First-principles data

[optB86b-vdW] YSbTe4 [Pm]: volume = 31.5 Å³ per atom
[hybrid DFT (HSE06)] Na2AuP [No. 63]: volume = 21.7 Å³ per atom